Simulation summary

We ran revPBE on tetragonal HfGeO4 (P-4m2) (remark: doubtful) and found that its hole conductivity effective mass (directional harmonic mean) is 1.758 m_e.